HfSc2Ag2S6 (space group P-31m), n-type conduction by r²SCAN + spin-orbit coupling (remark: The undoped crystal's own electrons and holes change the coefficient by 10 μV/K or more up to 10¹⁸ per cm³ at 900 K, and the second set's often at heavier doping and lower temperature too. Those values hang on the gap, and on giving electrons and holes the same relaxation time. r2SCAN usually makes a gap too narrow. HSE06 gives these bands a gap of 1.82 eV) => Seebeck coefficient at 600 K (doping 1e+18 per cm³) -651 μV/K, Seebeck coefficient at 600 K (doping 1e+19 per cm³) -454 μV/K, Seebeck coefficient at 600 K (doping 1e+20 per cm³) -261 μV/K, Seebeck coefficient at 600 K (doping 1e+21 per cm³) -99 μV/K
shandite-type Pb2Pd3S2, n-type conduction by r²SCAN + spin-orbit coupling (remark: The undoped crystal's own electrons and holes change the coefficient by 10 μV/K or more up to 10²⁰ per cm³ at 300 K, up to 10²¹ at 600 K and up to 10²¹ at 900 K, and the second set's often at heavier doping and lower temperature too. Those values hang on the overlap, and on giving electrons and holes the same relaxation time. r2SCAN can close a real gap) => Seebeck coefficient at 600 K (doping 1e+18 per cm³) -32 μV/K, Seebeck coefficient at 600 K (doping 1e+19 per cm³) -33 μV/K, Seebeck coefficient at 600 K (doping 1e+20 per cm³) -36 μV/K, Seebeck coefficient at 600 K (doping 1e+21 per cm³) -54 μV/K
Li3TbBi2 (space group P-3m1), holes by HSE06 => Seebeck coefficient at 600 K (doping 1e+18 per cm³) 9 μV/K, Seebeck coefficient at 600 K (doping 1e+19 per cm³) 41 μV/K, Seebeck coefficient at 600 K (doping 1e+20 per cm³) 78 μV/K
InBa2SbS5 (space group Cmc2_1), p-type conduction by HSE06 + spin-orbit coupling => Seebeck coefficient at 600 K (doping 1e+18 per cm³) 635 μV/K, Seebeck coefficient at 600 K (doping 1e+19 per cm³) 437 μV/K, Seebeck coefficient at 600 K (doping 1e+20 per cm³) 243 μV/K, Seebeck coefficient at 600 K (doping 1e+21 per cm³) 69 μV/K
tetragonal LaVO4 (space group I41/amd), holes by r²SCAN + spin-orbit coupling => Seebeck coefficient at 600 K (doping 1e+18 per cm³) 830 μV/K, Seebeck coefficient at 600 K (doping 1e+19 per cm³) 632 μV/K, Seebeck coefficient at 600 K (doping 1e+20 per cm³) 434 μV/K, Seebeck coefficient at 600 K (doping 1e+21 per cm³) 238 μV/K
RbSn2(PO4)3 (space group R-3), electrons by r²SCAN + spin-orbit coupling => Seebeck coefficient at 600 K (doping 1e+18 per cm³) -501 μV/K, Seebeck coefficient at 600 K (doping 1e+19 per cm³) -305 μV/K, Seebeck coefficient at 600 K (doping 1e+20 per cm³) -129 μV/K
TaNaN2 (space group R-3m), p-type conduction by HSE06 + spin-orbit coupling => Seebeck coefficient at 600 K (doping 1e+18 per cm³) 580 μV/K, Seebeck coefficient at 600 K (doping 1e+19 per cm³) 383 μV/K, Seebeck coefficient at 600 K (doping 1e+20 per cm³) 200 μV/K, Seebeck coefficient at 600 K (doping 1e+21 per cm³) 107 μV/K
GaSrBaGeN (space group P2_1/m), n-type conduction by r²SCAN + spin-orbit coupling (remark: The undoped crystal's own electrons and holes change the coefficient by 10 μV/K or more up to 10¹⁹ per cm³ at 300 K, up to 10²⁰ at 600 K and up to 10²⁰ at 900 K, and the second set's often at heavier doping and lower temperature too. Those values, of which some even have their sign reversed, hang on the gap, and on giving electrons and holes the same relaxation time. r2SCAN usually makes a gap too narrow. HSE06 gives these bands a gap of 0.37 eV) => Seebeck coefficient at 600 K (doping 1e+18 per cm³) 85 μV/K, Seebeck coefficient at 600 K (doping 1e+19 per cm³) 41 μV/K, Seebeck coefficient at 600 K (doping 1e+20 per cm³) -152 μV/K, Seebeck coefficient at 600 K (doping 1e+21 per cm³) -56 μV/K